Calculated properties

Within DFT (r2SCAN), a small electron polaron in K2NiF4-type Ca2GeO4 (I4/mmm, no. 139) (remark: no self-trapped carrier was found) is found to have a stabilisation energy of the self-trapped state of 0.00 eV.